{"compound": "H5LaPt", "space_group": "C2/c, No. 15", "method": "DFT (r2SCAN)", "V_zz at the La nucleus [×10²¹ V/m²]": -10.5, "La-site field-gradient asymmetry parameter": 0.35, "magnitude of the La quadrupole coupling constant [MHz]": 52.3, "highest zero-field quadrupole resonance frequency of the La nuclei [MHz]": 11.1}
{"compound": "Cu2UO2(AsO4)2", "space_group": "C2/m", "method": "r2SCAN+U", "V_zz at the Cu nucleus [×10²¹ V/m²]": -17.7, "Cu-site field-gradient asymmetry parameter": 0.15, "magnitude of the Cu quadrupole coupling constant [MHz]": 94.1, "highest zero-field quadrupole resonance frequency of the Cu nuclei [MHz]": 47.2, "V_zz at the As nucleus [×10²¹ V/m²]": -4.16, "As-site field-gradient asymmetry parameter": 0.81}
{"compound": "MnCo2", "space_group": "Cmmm", "method": "DFT (r2SCAN)", "V_zz at the Mn nucleus [×10²¹ V/m²]": 0.55, "Mn-site field-gradient asymmetry parameter": 0.67, "magnitude of the Mn quadrupole coupling constant [MHz]": 4.40, "highest zero-field quadrupole resonance frequency of the Mn nuclei [MHz]": 1.23}
{"compound": "K2P", "space_group": "R-3m, No. 166", "method": "r2SCAN+rVV10", "V_zz at the P nucleus [×10²¹ V/m²]": 10.6, "P-site field-gradient asymmetry parameter": 0.00}
{"compound": "AgBa3Zn2", "space_group": "P4/mmm, No. 123", "method": "DFT (r2SCAN)", "V_zz at the Ag nucleus [×10²¹ V/m²]": -2.47, "Ag-site field-gradient asymmetry parameter": 0.00, "V_zz at the Zn nucleus [×10²¹ V/m²]": 0.22, "Zn-site field-gradient asymmetry parameter": 0.00, "magnitude of the Zn quadrupole coupling constant [MHz]": 0.647, "highest zero-field quadrupole resonance frequency of the Zn nuclei [MHz]": 0.194}
{"compound": "AgZr2(PO4)3", "space_group": "R-3c", "method": "DFT (r2SCAN)", "V_zz at the Ag nucleus [×10²¹ V/m²]": -3.57, "Ag-site field-gradient asymmetry parameter": 0.00, "V_zz at the Zr nucleus [×10²¹ V/m²]": -0.72, "Zr-site field-gradient asymmetry parameter": 0.00, "magnitude of the Zr quadrupole coupling constant [MHz]": 3.05, "highest zero-field quadrupole resonance frequency of the Zr nuclei [MHz]": 0.916}
{"compound": "Rb2Cd2TeO6", "space_group": "C2/m", "method": "DFT (r2SCAN)", "V_zz at the Rb nucleus [×10²¹ V/m²]": -10.6, "Rb-site field-gradient asymmetry parameter": 0.37, "magnitude of the Rb quadrupole coupling constant [MHz]": 34.1, "highest zero-field quadrupole resonance frequency of the Rb nuclei [MHz]": 17.5, "V_zz at the Cd nucleus [×10²¹ V/m²]": 8.98, "Cd-site field-gradient asymmetry parameter": 0.18}
{"compound": "Ca3In4Rh4", "space_group": "I-43m, No. 217", "method": "DFT (r2SCAN)", "V_zz at the Ca nucleus [×10²¹ V/m²]": -4.34, "Ca-site field-gradient asymmetry parameter": 0.00, "magnitude of the Ca quadrupole coupling constant [MHz]": 4.28, "highest zero-field quadrupole resonance frequency of the Ca nuclei [MHz]": 0.917, "V_zz at the Rh nucleus [×10²¹ V/m²]": -3.91, "Rh-site field-gradient asymmetry parameter": 0.00}
{"compound": "CuF6La", "space_group": "R-3, No. 148", "method": "DFT (r2SCAN)", "V_zz at the La nucleus [×10²¹ V/m²]": -0.34, "La-site field-gradient asymmetry parameter": 0.00, "magnitude of the La quadrupole coupling constant [MHz]": 1.70, "highest zero-field quadrupole resonance frequency of the La nuclei [MHz]": 0.364, "V_zz at the Cu nucleus [×10²¹ V/m²]": 0.061, "Cu-site field-gradient asymmetry parameter": 0.00}
{"compound": "Ti2Fe2RhIrAl2", "space_group": "P-4m2", "method": "DFT (r2SCAN)", "V_zz at the Al nucleus [×10²¹ V/m²]": 0.138, "Al-site field-gradient asymmetry parameter": 0.88, "magnitude of the Al quadrupole coupling constant [MHz]": 0.491, "highest zero-field quadrupole resonance frequency of the Al nuclei [MHz]": 0.132}
{"compound": "BaAg2SeS", "space_group": "I4cm", "method": "r2SCAN+rVV10", "V_zz at the Ag nucleus [×10²¹ V/m²]": 15.2, "Ag-site field-gradient asymmetry parameter": 0.29, "V_zz at the Ba nucleus [×10²¹ V/m²]": -1.00, "Ba-site field-gradient asymmetry parameter": 0.00, "magnitude of the Ba quadrupole coupling constant [MHz]": 5.71, "highest zero-field quadrupole resonance frequency of the Ba nuclei [MHz]": 2.86}
{"compound": "K3Se6U2Y", "space_group": "C2/m, No. 12", "method": "r2SCAN+rVV10", "V_zz at the Y nucleus [×10²¹ V/m²]": 0.80, "Y-site field-gradient asymmetry parameter": 0.03}